monoclinic InGa3Al4As8 (space group No. 6), neutral As vacancy (site 7 of 8), 64-atom cell, from the pure elements
functional: MACE-MPA-0 (machine-learned potential)
ΔE_f: 2.53 eV

triclinic Pb2AuI7 (space group No. 2), neutral I vacancy (site 4 of 4), 30-atom cell, from the pure elements
functional: r2SCAN meta-GGA
ΔE_f: 1.36 eV

orthorhombic Sc2Ga5Al (space group No. 55), neutral native Al interstitial, 32-atom cell, from the pure elements
functional: HSE06 hybrid DFT
remark: doubtful: it includes the strain energy of another functional's geometry
ΔE_f: 2.58 eV

tetragonal Ag5InSn (space group No. 123), neutral antisite Sn on the Ag sublattice (12-fold site), 28-atom cell, from the pure elements
functional: GGA-PBEsol
remark: doubtful
ΔE_f: 0.46 eV